Relaxed structures from a DFT study of these cases:
- the reaction Ti* + Hdmae(g) → Ti(dmae)* + H* (on O) (dmae = 2-dimethylaminoethoxide) at a top Ti atom (originally bonded to 5 O) on bare rutile TiO2(110)
- a top Ti atom (originally bonded to 5 O) carrying 1 dmae (the surface has 1 H on its O atoms; dmae = 2-dimethylaminoethoxide) on bare rutile TiO2(110)

They can include metastable forms and reference structures, such as a clean host or a free molecule. Learned potentials proposed many of the starting structures, and made any amorphous part.

A slab (C4H23NO79Ti36), relaxed in r2SCAN+rVV10 with the first 54 atoms held:
143
Lattice="10.9719 0 0 3.3121 10.4601 0 0 0 30" pbc="T T F"
H 0.693 0.504 6
H 3.074 2.247 6
H 5.455 3.991 6
H 7.835 5.734 6
H 10.216 7.477 6
H 12.597 9.221 6
H 6.201 1.511 6.433
O 2.484 1.582 6.391
O 4.865 3.325 6.391
H 8.581 3.255 6.433
H 10.962 4.998 6.433
O 7.245 5.068 6.391
H 2.371 6.741 6.433
O 9.626 6.812 6.391
H 4.751 8.485 6.433
O 12.007 8.555 6.391
H 7.132 10.228 6.433
O 3.415 10.299 6.391
O 6.676 0.872 7.001
O 9.057 2.615 7.001
O 11.438 4.358 7.001
O 2.846 6.102 7.001
O 5.227 7.845 7.001
O 7.608 9.588 7.001
Ti 0 0 8.27
Ti 5.486 0 8.27
O 9.032 0.152 8.27
O 4.321 1.591 8.27
Ti 2.381 1.743 8.27
Ti 7.867 1.743 8.27
O 11.413 1.895 8.27
O 6.701 3.335 8.27
Ti 4.761 3.487 8.27
Ti 10.247 3.487 8.27
O 2.821 3.639 8.27
O 9.082 5.078 8.27
Ti 1.656 5.23 8.27
Ti 7.142 5.23 8.27
O 5.202 5.382 8.27
O 11.463 6.821 8.27
Ti 4.037 6.973 8.27
Ti 9.523 6.973 8.27
O 7.583 7.125 8.27
O 2.871 8.565 8.27
Ti 6.417 8.717 8.27
Ti 11.903 8.717 8.27
O 9.963 8.869 8.27
O 5.252 10.308 8.27
O 6.676 0.872 9.538
O 9.057 2.615 9.538
O 11.438 4.358 9.538
O 2.846 6.102 9.538
O 5.227 7.845 9.538
O 7.608 9.588 9.538
O 0.038 0.001 10.32
O 2.38 1.716 10.327
O 4.764 3.458 10.289
O 7.164 5.22 10.288
O 9.545 6.966 10.293
O 11.941 8.72 10.295
Ti 5.931 4.319 11.407
Ti 10.757 7.869 11.434
O 8.639 0.709 11.537
Ti 3.506 2.553 11.53
O 7.123 2.769 11.544
O 2.425 4.195 11.542
O 9.494 4.517 11.539
O 4.806 5.921 11.523
Ti 8.355 6.087 11.454
O 11.89 6.268 11.539
O 7.197 7.667 11.535
O 9.575 9.416 11.535
Ti 13.189 9.623 11.474
O 4.751 1.019 11.567
O 11.008 2.45 11.561
Ti 9.074 2.588 11.583
Ti 2.86 6.09 11.591
Ti 5.25 7.831 11.65
O 3.296 7.991 11.556
O 5.679 9.728 11.581
Ti 1.237 0.884 11.666
Ti 6.684 0.866 11.667
Ti 11.445 4.359 11.679
Ti 7.621 9.579 11.66
O 4.792 3.493 12.809
O 7.159 5.225 12.825
O 9.545 6.969 12.829
O 11.899 8.718 12.829
O 2.403 1.742 12.87
O 3.306 10.44 12.891
O 6.708 0.85 13.533
O 9.062 2.612 13.503
O 11.429 4.391 13.517
O 2.859 6.081 13.507
O 5.263 7.798 13.511
O 7.649 9.55 13.528
Ti 4.773 3.471 14.587
Ti 7.164 5.212 14.604
Ti 9.558 6.955 14.613
Ti 11.928 8.728 14.608
Ti 10.169 3.411 14.84
Ti 3.359 10.443 14.815
O 4.36 1.638 14.903
O 11.392 1.854 14.888
O 6.692 3.364 14.936
O 2.886 3.644 14.895
O 9.096 5.105 14.945
Ti 1.763 5.309 14.883
O 5.267 5.339 14.944
O 2.853 8.555 14.889
O 5.239 10.306 14.902
O 9.047 0.086 14.994
Ti 7.835 1.715 14.979
O 11.458 6.833 14.965
Ti 4.11 6.973 14.952
O 7.644 7.068 14.966
Ti 6.476 8.696 14.951
O 10.007 8.806 14.98
Ti 8.814 10.439 15.002
Ti 2.41 1.754 15.054
O 9.044 2.648 16.015
O 2.88 6.093 16.041
O 5.259 7.832 16.047
O 6.684 0.86 16.089
O 11.495 4.296 16.12
O 7.597 9.599 16.073
H 11.97 3.698 16.712
O 2.315 1.778 16.844
H 12.61 9.101 17.309
N 3.353 10.328 17.347
H 3.183 8.214 17.4
H 5.273 9.488 17.403
H 9.238 0.945 17.671
H 10.687 1.938 17.659
C 13.615 9.093 17.736
C 4.712 10.24 17.949
C 10.281 0.982 17.974
C 2.18 1.078 18.048
H 3.179 0.818 18.418
H 1.724 1.754 18.78
H 13.509 9.056 18.828
H 4.607 9.883 18.986
H 10.341 0.897 19.068

A slab (C4H23NO79Ti36), relaxed in r2SCAN+rVV10 with the first 54 atoms held:
143
Lattice="10.9719 0 0 3.3121 10.4601 0 0 0 30" pbc="T T F"
H 0.693 0.504 6
H 3.074 2.247 6
H 5.455 3.991 6
H 7.835 5.734 6
H 10.216 7.477 6
H 12.597 9.221 6
H 6.201 1.511 6.433
O 2.484 1.582 6.391
O 4.865 3.325 6.391
H 8.581 3.255 6.433
H 10.962 4.998 6.433
O 7.245 5.068 6.391
H 2.371 6.741 6.433
O 9.626 6.812 6.391
H 4.751 8.485 6.433
O 12.007 8.555 6.391
H 7.132 10.228 6.433
O 3.415 10.299 6.391
O 6.676 0.872 7.001
O 9.057 2.615 7.001
O 11.438 4.358 7.001
O 2.846 6.102 7.001
O 5.227 7.845 7.001
O 7.608 9.588 7.001
Ti 0 0 8.27
Ti 5.486 0 8.27
O 9.032 0.152 8.27
O 4.321 1.591 8.27
Ti 2.381 1.743 8.27
Ti 7.867 1.743 8.27
O 11.413 1.895 8.27
O 6.701 3.335 8.27
Ti 4.761 3.487 8.27
Ti 10.247 3.487 8.27
O 2.821 3.639 8.27
O 9.082 5.078 8.27
Ti 1.656 5.23 8.27
Ti 7.142 5.23 8.27
O 5.202 5.382 8.27
O 11.463 6.821 8.27
Ti 4.037 6.973 8.27
Ti 9.523 6.973 8.27
O 7.583 7.125 8.27
O 2.871 8.565 8.27
Ti 6.417 8.717 8.27
Ti 11.903 8.717 8.27
O 9.963 8.869 8.27
O 5.252 10.308 8.27
O 6.676 0.872 9.538
O 9.057 2.615 9.538
O 11.438 4.358 9.538
O 2.846 6.102 9.538
O 5.227 7.845 9.538
O 7.608 9.588 9.538
O 0.044 0.008 10.327
O 2.376 1.722 10.321
O 4.76 3.467 10.294
O 7.158 5.222 10.293
O 9.537 6.959 10.287
O 11.945 8.723 10.285
Ti 5.936 4.327 11.433
Ti 10.762 7.881 11.4
O 8.635 0.712 11.543
O 4.74 1.019 11.54
Ti 3.511 2.561 11.47
O 7.124 2.777 11.536
O 9.491 4.517 11.544
O 4.81 5.925 11.542
Ti 8.352 6.092 11.457
O 11.883 6.263 11.541
O 7.195 7.672 11.536
O 9.572 9.416 11.524
Ti 13.2 9.633 11.528
O 11.009 2.456 11.565
Ti 9.069 2.596 11.59
O 2.421 4.192 11.552
O 3.302 7.995 11.56
Ti 7.606 9.588 11.581
O 5.687 9.735 11.577
Ti 1.174 0.849 11.68
Ti 6.685 0.864 11.677
Ti 11.447 4.36 11.65
Ti 2.851 6.097 11.656
Ti 5.244 7.823 11.668
O 4.797 3.473 12.826
O 7.151 5.222 12.831
O 9.533 6.974 12.826
O 11.899 8.704 12.8
O 2.419 1.747 12.892
O 3.316 10.451 12.875
O 6.676 0.878 13.519
O 9.045 2.619 13.515
O 11.43 4.375 13.512
O 2.862 6.097 13.523
O 5.26 7.809 13.53
O 7.653 9.577 13.502
Ti 4.776 3.453 14.605
Ti 7.145 5.223 14.614
Ti 9.531 6.98 14.604
Ti 11.922 8.718 14.577
Ti 2.353 1.751 14.822
O 8.992 0.091 14.912
Ti 7.974 1.813 14.883
O 11.466 1.894 14.886
Ti 10.286 3.536 14.949
O 2.888 3.624 14.897
O 11.434 6.851 14.94
O 7.617 7.064 14.95
O 2.822 8.55 14.913
O 5.292 10.341 14.919
Ti 8.718 10.393 14.854
O 4.357 1.62 14.985
O 6.705 3.35 14.963
O 9.068 5.113 14.958
Ti 1.676 5.261 14.955
O 5.253 5.324 14.976
Ti 4.044 6.948 14.999
Ti 6.393 8.679 14.965
O 10.006 8.833 14.961
Ti 3.317 10.428 15.09
O 9.109 2.58 16.041
O 11.462 4.367 16.048
O 7.664 9.521 16.015
O 6.684 0.868 16.146
O 2.856 6.085 16.075
O 5.221 7.858 16.075
H 7.115 0.288 16.781
O 10.974 0.07 16.852
N 2.375 1.857 17.345
H 4.135 3.018 17.298
H 11.457 2.761 17.445
H 2.625 3.964 17.403
H 4.11 0.712 17.628
H 5.934 10.232 17.633
C 3.134 3.064 17.733
C 3.073 0.708 17.949
C 1.032 1.986 17.972
C 11.185 0.712 18.069
H 10.213 0.995 18.493
H 3.249 3.093 18.824
H 3.986 10.452 18.753
H 3.034 0.786 19.045
H 1.17 2.326 19.011

A slab (C4H23NO79Ti36), relaxed in r2SCAN+rVV10 with the first 54 atoms held:
143
Lattice="10.9719 0 0 3.3121 10.4601 0 0 0 30" pbc="T T F"
H 0.693 0.504 6
H 3.074 2.247 6
H 5.455 3.991 6
H 7.835 5.734 6
H 10.216 7.477 6
H 12.597 9.221 6
H 6.201 1.511 6.433
O 2.484 1.582 6.391
O 4.865 3.325 6.391
H 8.581 3.255 6.433
H 10.962 4.998 6.433
O 7.245 5.068 6.391
H 2.371 6.741 6.433
O 9.626 6.812 6.391
H 4.751 8.485 6.433
O 12.007 8.555 6.391
H 7.132 10.228 6.433
O 3.415 10.299 6.391
O 6.676 0.872 7.001
O 9.057 2.615 7.001
O 11.438 4.358 7.001
O 2.846 6.102 7.001
O 5.227 7.845 7.001
O 7.608 9.588 7.001
Ti 0 0 8.27
Ti 5.486 0 8.27
O 9.032 0.152 8.27
O 4.321 1.591 8.27
Ti 2.381 1.743 8.27
Ti 7.867 1.743 8.27
O 11.413 1.895 8.27
O 6.701 3.335 8.27
Ti 4.761 3.487 8.27
Ti 10.247 3.487 8.27
O 2.821 3.639 8.27
O 9.082 5.078 8.27
Ti 1.656 5.23 8.27
Ti 7.142 5.23 8.27
O 5.202 5.382 8.27
O 11.463 6.821 8.27
Ti 4.037 6.973 8.27
Ti 9.523 6.973 8.27
O 7.583 7.125 8.27
O 2.871 8.565 8.27
Ti 6.417 8.717 8.27
Ti 11.903 8.717 8.27
O 9.963 8.869 8.27
O 5.252 10.308 8.27
O 6.676 0.872 9.538
O 9.057 2.615 9.538
O 11.438 4.358 9.538
O 2.846 6.102 9.538
O 5.227 7.845 9.538
O 7.608 9.588 9.538
O 0.037 0.006 10.287
O 2.419 1.753 10.327
O 4.762 3.467 10.321
O 7.137 5.211 10.295
O 9.534 6.966 10.291
O 11.917 8.711 10.287
Ti 8.316 6.07 11.431
Ti 13.158 9.606 11.406
O 8.646 0.708 11.534
Ti 1.288 0.928 11.534
O 11.007 2.45 11.548
O 7.129 2.768 11.546
Ti 5.897 4.296 11.476
O 9.496 4.516 11.532
O 11.879 6.267 11.532
O 7.187 7.668 11.544
Ti 10.73 7.84 11.452
O 3.289 8.004 11.532
O 9.574 9.412 11.545
O 4.752 1.02 11.576
Ti 9.065 2.599 11.591
O 2.427 4.207 11.562
O 4.797 5.935 11.551
Ti 2.861 6.086 11.57
O 5.677 9.737 11.558
Ti 6.684 0.862 11.655
Ti 3.56 2.582 11.671
Ti 11.44 4.353 11.678
Ti 5.236 7.842 11.668
Ti 7.615 9.575 11.661
O 7.176 5.221 12.832
O 9.538 6.955 12.823
O 11.916 8.707 12.825
O 3.31 10.441 12.808
O 2.386 1.735 12.87
O 4.797 3.494 12.893
O 6.711 0.868 13.515
O 9.059 2.635 13.518
O 11.434 4.374 13.521
O 2.827 6.131 13.499
O 5.232 7.845 13.526
O 7.63 9.556 13.527
Ti 0.014 0.005 14.588
Ti 7.136 5.224 14.61
Ti 9.533 6.954 14.605
Ti 11.912 8.718 14.604
Ti 4.753 3.478 14.819
Ti 1.762 5.297 14.823
O 9.062 0.102 14.934
O 4.358 1.635 14.911
O 11.392 1.855 14.885
Ti 10.159 3.402 14.887
O 2.847 3.646 14.889
O 5.256 5.384 14.892
O 2.845 8.601 14.945
O 9.998 8.808 14.944
O 5.196 10.298 14.915
Ti 7.843 1.703 14.969
O 6.703 3.38 14.996
O 9.084 5.112 14.994
O 11.439 6.84 14.978
Ti 4.073 7.024 14.969
O 7.629 7.081 14.967
Ti 6.44 8.717 14.999
Ti 8.8 10.431 14.956
Ti 2.38 1.72 15.088
O 6.716 0.802 16.042
O 2.851 6.112 16.021
O 9.063 2.606 16.055
O 11.477 4.329 16.129
O 5.242 7.839 16.082
O 7.606 9.614 16.071
O 2.391 1.807 16.85
H 11.063 4.894 16.788
N 4.749 3.599 17.35
H 6.507 4.762 17.302
H 2.86 4.501 17.41
H 4.997 5.706 17.401
H 4.994 1.516 17.651
H 6.482 2.457 17.67
C 5.505 4.807 17.735
C 5.439 2.454 17.97
C 3.399 3.736 17.96
C 2.582 2.461 18.063
H 1.602 2.74 18.471
H 3.038 1.75 18.759
H 5.618 4.841 18.826
H 3.525 4.091 18.995
H 5.381 2.538 19.064

A slab (C4H23NO79Ti36), relaxed in r2SCAN+rVV10 with the first 54 atoms held:
143
Lattice="10.9719 0 0 3.3121 10.4601 0 0 0 30" pbc="T T F"
H 0.693 0.504 6
H 3.074 2.247 6
H 5.455 3.991 6
H 7.835 5.734 6
H 10.216 7.477 6
H 12.597 9.221 6
H 6.201 1.511 6.433
O 2.484 1.582 6.391
O 4.865 3.325 6.391
H 8.581 3.255 6.433
H 10.962 4.998 6.433
O 7.245 5.068 6.391
H 2.371 6.741 6.433
O 9.626 6.812 6.391
H 4.751 8.485 6.433
O 12.007 8.555 6.391
H 7.132 10.228 6.433
O 3.415 10.299 6.391
O 6.676 0.872 7.001
O 9.057 2.615 7.001
O 11.438 4.358 7.001
O 2.846 6.102 7.001
O 5.227 7.845 7.001
O 7.608 9.588 7.001
Ti 0 0 8.27
Ti 5.486 0 8.27
O 9.032 0.152 8.27
O 4.321 1.591 8.27
Ti 2.381 1.743 8.27
Ti 7.867 1.743 8.27
O 11.413 1.895 8.27
O 6.701 3.335 8.27
Ti 4.761 3.487 8.27
Ti 10.247 3.487 8.27
O 2.821 3.639 8.27
O 9.082 5.078 8.27
Ti 1.656 5.23 8.27
Ti 7.142 5.23 8.27
O 5.202 5.382 8.27
O 11.463 6.821 8.27
Ti 4.037 6.973 8.27
Ti 9.523 6.973 8.27
O 7.583 7.125 8.27
O 2.871 8.565 8.27
Ti 6.417 8.717 8.27
Ti 11.903 8.717 8.27
O 9.963 8.869 8.27
O 5.252 10.308 8.27
O 6.676 0.872 9.538
O 9.057 2.615 9.538
O 11.438 4.358 9.538
O 2.846 6.102 9.538
O 5.227 7.845 9.538
O 7.608 9.588 9.538
O 0.033 0.016 10.326
O 2.377 1.73 10.322
O 4.755 3.472 10.294
O 7.153 5.227 10.292
O 9.535 6.969 10.287
O 11.938 8.729 10.288
Ti 5.904 4.381 11.431
Ti 10.731 7.924 11.405
O 4.746 1.028 11.538
Ti 3.486 2.61 11.474
O 7.111 2.774 11.527
O 9.498 4.527 11.528
O 4.803 5.93 11.545
Ti 8.314 6.149 11.455
O 11.879 6.261 11.529
O 7.189 7.673 11.547
O 9.571 9.424 11.536
Ti 13.16 9.684 11.532
O 8.624 0.709 11.556
Ti 6.665 0.911 11.59
O 11.016 2.466 11.574
O 2.414 4.195 11.557
Ti 11.416 4.401 11.585
O 3.295 7.999 11.552
O 5.678 9.738 11.564
Ti 1.145 0.897 11.66
Ti 9.046 2.645 11.683
Ti 2.831 6.133 11.661
Ti 5.212 7.877 11.661
Ti 7.59 9.627 11.653
O 4.794 3.481 12.823
O 7.154 5.217 12.827
O 9.534 6.965 12.824
O 11.908 8.685 12.805
O 2.426 1.735 12.894
O 3.322 10.455 12.871
O 6.665 0.896 13.509
O 9.027 2.665 13.517
O 11.407 4.401 13.507
O 2.841 6.117 13.522
O 5.239 7.834 13.529
O 7.616 9.601 13.514
Ti 4.746 3.495 14.601
Ti 7.15 5.218 14.612
Ti 9.522 6.983 14.604
Ti 11.918 8.721 14.584
O 8.994 0.114 14.847
Ti 2.38 1.744 14.813
Ti 7.751 1.697 14.88
O 11.456 1.93 14.859
O 2.869 3.649 14.871
Ti 10.333 3.574 14.857
O 7.612 7.072 14.94
O 2.816 8.574 14.925
O 9.988 8.823 14.918
Ti 10.938 0.02 15.041
O 4.331 1.651 14.983
O 6.698 3.371 14.975
O 9.055 5.1 14.975
Ti 1.681 5.288 14.96
O 5.245 5.344 14.963
O 11.427 6.859 14.956
Ti 4.047 6.987 14.998
Ti 6.403 8.699 14.964
O 5.254 10.36 14.981
Ti 8.771 10.423 14.96
O 6.686 0.852 16.044
O 11.454 4.355 16.032
O 7.642 9.523 16.039
O 9.104 2.548 16.118
O 2.853 6.105 16.073
O 5.221 7.868 16.077
H 9.543 1.877 16.663
O 10.833 0.189 16.829
H 3.982 3.465 17.258
N 2.513 1.944 17.367
H 2.314 4.054 17.421
H 4.468 1.193 17.562
H 11.507 2.56 17.682
C 3.013 3.286 17.728
H 6.534 10.428 17.709
C 0.557 0.429 18.019
C 3.475 0.991 17.956
C 1.213 1.798 18.072
H 4.59 10.082 18.176
H 10.806 0.384 18.842
H 3.161 3.342 18.814
H 3.492 1.118 19.047
H 1.386 2.026 19.136
